When defect chalcopyrite CdGa2Se4 (I-4) (+1.5% biaxial strain in the (001) plane) is calculated with DFT-r2SCAN, the εzz (z normal to the (001) plane) is -1.781 %.

When ordered Sn0.25Si0.25Ge0.5 (I-42d) (+3% biaxial strain in the (001) plane) is calculated with DFT-PBEsol, the εzz (z normal to the (001) plane) is -2.566 %.

We ran DFT-PBEsol on LaMg7 (P4/mmm) (-2% biaxial strain in the (001) plane) and found that its εzz (z normal to the (001) plane) is 2.320 %.

When Fe3Co3Zn2C2 (P4mm) (-2% biaxial strain in the (001) plane) is calculated with DFT-PBEsol, the εzz (z normal to the (001) plane) is 1.045 %.

When BInP2 (P-4m2) (+3% biaxial strain in the (001) plane) is calculated with DFT-r2SCAN, the εzz (z normal to the (001) plane) is -1.969 %.

When DyCeFe2Si2 (P4mm) (-1% biaxial strain in the (001) plane) is calculated with DFT-PBEsol, the εzz (z normal to the (001) plane) is 0.769 %.

We ran DFT-PBE on ordered Cd0.5Hg0.5Se (P-4m2) (+0.5% biaxial strain in the (001) plane) and found that its εzz (z normal to the (001) plane) is -0.743 %.

When α-BW (I41/amd) (-3% biaxial strain in the (001) plane) is calculated with DFT (LDA), the εzz (z normal to the (001) plane) is 2.894 %.